According to DFT-r2SCAN, Co5Mn [P4/mmm] has a slope of ln(magnetic moment) vs. ln(volume) of 0.45 and a B of 185 GPa.

According to DFT-r2SCAN, Pt3PdTh4 [Pmm2] has a density of states at the Fermi level of 0.61 per eV per atom.

At the DFT-r2SCAN level, AlZn2MgCa [I-4m2] shows a real relative permittivity (n² − k²) at 633 nm of -7.3 and an ε″(633 nm) of 22.

At the DFT-r2SCAN level, FePd4Cu4 [I4/mmm] shows an occupation n_3d per Fe atom of 6.4, an occupied Fe 3d band center relative to the Fermi level of -4.18 eV, an occupation n_4d per Pd atom of 9.4, an occupied Pd 4d band center relative to the Fermi level of -2.98 eV, an occupation n_3d per Cu atom of 9.8 and an occupied Cu 3d band center relative to the Fermi level of -2.63 eV.

At the r²SCAN+rVV10 level, In4BaSe7 [Pmn2_1] shows an average Bader charge of Ba of 1.57 e, an average Bader charge of In of 1.12 e and an average Bader charge of Se of -0.86 e.

At the r²SCAN+U level, LaCrMoO6 [P-31c] shows an opposite-spin valence band edge below the VBM of 1.39 eV and an energy separation between the spin-up and spin-down conduction band minima of 0.19 eV.

According to DFT-r2SCAN, Rh3ZrMg2 [P4/mmm] has an average Bader volume of Mg of 5.3 Å^3, an average Bader volume of Zr of 12.5 Å^3 and an average Bader volume of Rh of 23.9 Å^3.

According to DFT-r2SCAN, Au2Cu5Si [I4/mmm] has a CIELAB lightness L* of 82, an a* coordinate in CIELAB color space of 5, a b* of 7 and a C*ab of 9.

According to DFT-r2SCAN, Al4PdRhSr2 [Amm2] has an abs. cross section per particle volume (small sphere in water, 400–700 nm) of 30 μm²/μm³ and an abs. cross section per particle volume (small sphere in water, 700–1350 nm) of 6.4 μm²/μm³.

At the DFT-r2SCAN level, BaCu2Ga5 [Immm] shows an elastic stiffness C44 of 37.4 GPa, an elastic stiffness C55 of 28.9 GPa and an elastic stiffness C66 of 55.7 GPa.

At the r²SCAN+rVV10 level, Cs3Na3MgI8 [R-3m] shows an energy above the ground-state hull of 62 meV per atom, a cohesive energy of 2.78 eV/atom, a density ρ of 3.81 g/cm^3 and an E_form (SOC) of -1.485 eV/atom.

According to DFT-r2SCAN, Cu2NiCa [R-3m] has a Ca 3d PDOS at EF (states/eV/Ca atom) of 0.26, a Ni 3d PDOS at EF (states/eV/Ni atom) of 0.68 and a Cu 3d PDOS at EF (states/eV/Cu atom) of 0.12.

At the r²SCAN+rVV10 shifted to the HSE06 gap level, CsRbCaBr4 [I4mm] shows an energy at which direct absorption first reaches 1 per micrometre of 5.63 eV, a computed E_onset − Eg of 0.17 eV, an energy at which direct absorption first reaches 10 per micrometre of 6.38 eV, a direct absorption coefficient at 589 nm of 0.00 per μm and an ideal solar conversion efficiency of a 0.5 micron thick PV cell without phonon-assisted absorption of 0.0 %.

According to r²SCAN+rVV10, SmPmK2Se4 [P2/m] (remark: 4f levels left out) has an energy above the ground-state hull of 0.0 meV per atom and a density ρ of 4.80 g/cm^3.

At the DFT-r2SCAN level, Mn4MoSc [F-43m] shows a slope of ln(magnetic moment) vs. ln(volume) of 1.30 and a B of 88.6 GPa.

According to r²SCAN+rVV10, Eu4NaS5 [I4/m] has an E_form of -2.31 eV/atom.